Simulation summary

reduced-density amorphous InGaZnO4 (ρ = 5.53 g cm⁻³), O atom (bonded to 2 In, 1 Ga and 1 Zn; to 3 In without the defect; 3.66 Å from the defect) at interstitial H (charge -1; as a hydroxyl; nearest metals Ga at 2.3 Å, Zn at 2.6 Å, In at 2.8 Å, In at 2.8 Å and Zn at 2.9 Å) by LAK on r2SCAN geometries (remark: such values missed their lab check; a learned potential made the glass; it may ionize in a larger cell; metals trap two of the electrons, and in HSE06 such forms are almost never as stable as charge +1; includes a lasting rearrangement of the glass; the sign means little, as η is near 1) => C_Q(¹⁷O) 1.56 MHz
amorphous In-Ga-Zn oxide (In:Ga:Zn = 2:1:1), O atom (bonded to 1 Ga and 2 Zn at 1.82 to 1.89 Å), defect-free, quenched sample 2 by r²SCAN (remark: such values missed their lab check; a learned potential made the glass) => C_Q(¹⁷O) 5.32 MHz, η (EFG) 0.41